## CoS2Cl2 in C2/m, (001) surface, 13.9 Å film
DFT (PBEsol) results
work function: 5.80 eV

## Ru6GaGe in P-6m2
PET-OMAD-S (machine-learned potential) results
volume: 13.5 Å³ per atom